We ran PBE0-D3(BJ) on the gas-phase reaction SiH2I2 → SiI2 + H2 and found that its modulus of the imaginary harmonic frequency of the transition structure is 1336 cm⁻¹, its shortest Si-H distance in the transition state (breaking bond) is 1.513 Å, its longest Si-H distance in the transition state (breaking bond) is 1.658 Å and its d(H-H) of the forming bond in the transition state is 1.203 Å.

When the gas-phase reaction Zr(iPr)4 → ZrH(iPr)3 + propene is calculated with ωB97M-V, the modulus of the imaginary harmonic frequency of the transition structure is 284 cm⁻¹, the internuclear distance of the partially broken C-H bond in the activated complex is 1.877 Å, the internuclear distance of the partially broken Zr-C bond in the activated complex is 2.518 Å and the R_TS(Zr-H) for bond formation is 1.902 Å.

When the gas-phase reaction Zn(NiPr2)2 → Zn(NHiPr)(NiPr2) + propene is calculated with PBE0-D3(BJ), the modulus of the imaginary harmonic frequency of the transition structure is 957 cm⁻¹, the internuclear distance of the partially broken C-H bond in the activated complex is 1.711 Å, the internuclear distance of the partially broken N-C bond in the activated complex is 1.551 Å and the R_TS(N-H) for bond formation is 1.144 Å.

When the gas-phase reaction PH2(SH) → PH + H2S is calculated with PBE0-D3(BJ), the modulus of the imaginary harmonic frequency of the transition structure is 718 cm⁻¹, the internuclear distance of the partially broken P-H bond in the activated complex is 2.030 Å, the internuclear distance of the partially broken P-S bond in the activated complex is 2.269 Å and the R_TS(S-H) for bond formation is 1.396 Å.

When the gas-phase reaction WHBr3 → WBr2 + HBr is calculated with PBE0-D3(BJ), the modulus of the imaginary harmonic frequency of the transition structure is 516 cm⁻¹, the internuclear distance of the partially broken W-H bond in the activated complex is 2.624 Å, the internuclear distance of the partially broken W-Br bond in the activated complex is 2.677 Å and the R_TS(Br-H) for bond formation is 1.450 Å.

When the gas-phase reaction Ga(hfac)3 + H2O → Ga(OH)(hfac)2 + Hhfac (hfac: hexafluoroacetylacetonato) is calculated with PBE0-D3(BJ), the modulus of the imaginary harmonic frequency of the transition structure is 636 cm⁻¹, the internuclear distance of the partially broken O-H bond in the activated complex is 1.210 Å, the internuclear distance of the partially broken Ga-O bond in the activated complex is 2.407 Å, the R_TS(O-H) for bond formation is 1.195 Å and the R_TS(Ga-O) for bond formation is 1.902 Å.

We ran PBE0-D3(BJ) on the gas-phase reaction SiMe2(OMe)2 + HF → SiMe2F(OMe) + MeOH and found that its modulus of the imaginary harmonic frequency of the transition structure is 380 cm⁻¹, its internuclear distance of the partially broken F-H bond in the activated complex is 1.306 Å, its internuclear distance of the partially broken Si-O bond in the activated complex is 1.838 Å, its R_TS(O-H) for bond formation is 1.070 Å and its R_TS(Si-F) for bond formation is 2.026 Å.

We ran PBE0-D3(BJ) on the gas-phase reaction TaF4(NEt2) → TaHF4 + EtN=CHMe and found that its modulus of the imaginary harmonic frequency of the transition structure is 348 cm⁻¹, its internuclear distance of the partially broken C-H bond in the activated complex is 1.821 Å, its internuclear distance of the partially broken Ta-N bond in the activated complex is 2.195 Å and its R_TS(Ta-H) for bond formation is 1.853 Å.